Computed values

When Li2CaGeO4 (I-42m) (+1.5% biaxial strain in the (001) plane) is calculated with PBEsol, the out-of-plane strain normal to (001) is -2.048 %.

When lithium cyanamide (Li2CN2) (I4/mmm) (ε_biax = -1.5% in the (001) plane) is calculated with PBEsol, the out-of-plane strain normal to (001) is 0.933 %.

We ran PBEsol on alpha-beryllium sulfate (ε_biax = -2.4% in the (001) plane) and found that its out-of-plane strain normal to (001) is 1.351 %.

When cassiterite (tin dioxide) (ε_biax = -3% in the (001) plane) is calculated with PBEsol, the out-of-plane strain normal to (001) is 2.409 %.

We ran PBEsol on rutile germanium dioxide (P42/mnm) (ε_biax = +1% in the (001) plane) and found that its out-of-plane strain normal to (001) is -0.597 %.

When AlBAs2 (P-4m2) (+2% biaxial strain in the (001) plane) is calculated with PBEsol, the out-of-plane strain normal to (001) is -1.343 %.

When CuAu-ordered Ga0.5Al0.5N (ε_biax = +1.6% in the (001) plane) is calculated with PBEsol, the out-of-plane strain normal to (001) is -1.834 %.

When CuAu-ordered In0.5Ga0.5P (ε_biax = -1% in the (001) plane) is calculated with PBEsol, the out-of-plane strain normal to (001) is 0.992 %.

We ran PBEsol on anti-rutile dititanium nitride (ε_biax = +3.6% in the (001) plane) and found that its out-of-plane strain normal to (001) is -1.489 %.

When Mg3ZnO4 (P4/mmm) (-0.8% biaxial strain in the (001) plane) is calculated with PBEsol, the out-of-plane strain normal to (001) is 0.606 %.

When yttrium nickel borocarbide (YNi2B2C) (I4/mmm) (ε_biax = -2% in the (001) plane) is calculated with PBEsol, the out-of-plane strain normal to (001) is 1.954 %.

When zinc-blende ZnS (F-43m) (ε_biax = +3% in the (001) plane) is calculated with PBEsol (remark: doubtful), the out-of-plane strain normal to (001) is -3.777 %.

When D022 titanium trialuminide (ε_biax = +1.5% in the (001) plane) is calculated with PBEsol, the out-of-plane strain normal to (001) is -0.624 %.

When CdTi2 (I4/mmm) (ε_biax = +1.6% in the (001) plane) is calculated with PBEsol, the out-of-plane strain normal to (001) is -1.800 %.

When HfSiC2 (P-4m2) (+2% biaxial strain in the (001) plane) is calculated with r2SCAN, the out-of-plane strain normal to (001) is -1.792 %.

When ordered Ge0.75Si0.25 (P-4m2) (ε_biax = -1.5% in the (001) plane) is calculated with r2SCAN, the out-of-plane strain normal to (001) is 1.008 %.

When TaGa3 (I4/mmm) (+1.2% biaxial strain in the (001) plane) is calculated with PBEsol, the out-of-plane strain normal to (001) is -0.600 %.

When ordered Ga0.5Al0.5P (P-4m2) (ε_biax = -1% in the (001) plane) is calculated with PBEsol (remark: doubtful), the out-of-plane strain normal to (001) is 0.962 %.

We ran PBEsol on ZnSr2N2 (I4/mmm) (ε_biax = +1.5% in the (001) plane) and found that its out-of-plane strain normal to (001) is -0.587 %.

When B2AsSb (P-4m2) (ε_biax = -1.5% in the (001) plane) is calculated with PBEsol, the out-of-plane strain normal to (001) is 0.863 %.

We ran r2SCAN on CsBr2F (P4/mmm) (ε_biax = +3% in the (001) plane) and found that its out-of-plane strain normal to (001) is -0.445 %.

We ran r2SCAN on SnSi5 (I-4m2) (ε_biax = -1.5% in the (001) plane) and found that its out-of-plane strain normal to (001) is 1.132 %.

When MgHgS2 (P-4m2) (-2% biaxial strain in the (001) plane) is calculated with PBEsol, the out-of-plane strain normal to (001) is 3.094 %.

We ran PBEsol on ZrO2 (P42/nmc) (+3% biaxial strain in the (001) plane) and found that its out-of-plane strain normal to (001) is -1.059 %.

We ran PBEsol on GaAlSb2 (P-4m2) (+2.25% biaxial strain in the (001) plane) and found that its out-of-plane strain normal to (001) is -2.222 %.

We ran PBEsol on AuHf2 (I4/mmm) (ε_biax = +2.4% in the (001) plane) and found that its out-of-plane strain normal to (001) is -3.262 %.

When β-Sn (I41/amd) (-2.4% biaxial strain in the (001) plane) is calculated with PBEsol, the out-of-plane strain normal to (001) is 1.469 %.

When AlGa2N3 (I-4m2) (ε_biax = +1% in the (001) plane) is calculated with PBEsol, the out-of-plane strain normal to (001) is -1.105 %.

We ran PBEsol on MgNaAs (P4/nmm) (ε_biax = +2% in the (001) plane) and found that its out-of-plane strain normal to (001) is -1.258 %.